Computed values

## Au3 La1 Sr1 (001) in Cmcm, #63, 4.6 Å film
DFT-PBEsol results
near-Fermi-level density of states (DOS, window half-width ≈ 0.2 eV): 0.679 states/eV per atom

## ordered Nb2CSi0.5Ge0.5 in P-6m2, #187
r2SCAN+D3(BJ) results
formation energy from the elements: -0.65 eV atom⁻¹

## Co2PtNi3 in Amm2, (010) surface, 6.4 Å film
optPBE-vdW results
remark: doubtful: it includes the strain energy of another functional's geometry
surface energy σ: 2.28 J m⁻²

## Co2 Ni1 Ti3 in C2/c, #15
DFT-PBEsol results
average volume per atom: 13.0 Å³ per atom

## ZrTiAs2Te2 in Imm2
r2SCAN+rVV10 results
near-Fermi-level density of states (DOS, window half-width ≈ 0.4 eV): 0.208 states/eV per atom

## NiCr2S4 in C2/m, (001) surface, 5.1 Å film
PBEsol+DMFT results
largest local d moment surviving at long times in the paramagnet: 0.644 μ_B
largest instantaneous d-shell magnetic moment: 2.066 μ_B
quasiparticle mass enhancement: 1.625

## Ba3 O9 Ta2 Zr1 in P4/mmm, #123, neutral vacancy on the Ba sublattice (V_Ba) (site 1 of 2), 30-atom cell, from the pure elements
MACE-MPA-0 (machine-learned potential) results
E_f: 1.20 eV

## ordered InP0.5As0.5 (110) in P4/mmm, #123, 8.3 Å film
DFT-HSE06 results
near-Fermi-level density of states (DOS, window half-width ≈ 0.2 eV): 0.474 states/eV per atom

## Ag2 Cu3 In1 in Cm, #8
DFT-PBEsol results
incompressibility: 121 GPa

## Ga1 N6 Sc5 in C2/m, #12, Pb dopant on a Sc site (Pb_Sc) (site 2 of 3), 1 in 15
DFT-PBEsol results
substitutional energy: 7.19 eV

## Mg3 Mo1 O6 in R3, #146, Au dopant on a Mg site (Au_Mg) (site 2 of 3), 16.7% Au
PBEsol+U results
net spin magnetic moment per cell: 0.999 μ_B
maximum atom-resolved spin moment: 0.374 μ_B

## Mg2 Ni1 O4 in Imma, #74, Au dopant on a Ni site (Au_Ni), 1 in 8
DFT-HSE06 results
remark: doubtful: it includes the strain energy of another functional's geometry
substitutional energy: 2.97 eV